Calculated properties

At the r2SCAN+rVV10 level, the (10-10) surface plane of LiYCu$_2$P$_2$ (#164) (3.4 Å slab) shows a calculated VBM–CBM gap of 0.00 eV.
According to PBEsol, Ti$_4$VIr$_3$ (#139) has a calculated VBM–CBM gap of 0.00 eV.
According to HSE06+D3, an ultrathin sheet of AlBiSe (#11) (1L nanosheet) has a calculated VBM–CBM gap of 1.67 eV.
At the HSE06 level, the (010) surface plane of Tl$_3$ClBr$_2$ (#71) (13.0 Å slab) shows a calculated VBM–CBM gap of 3.59 eV.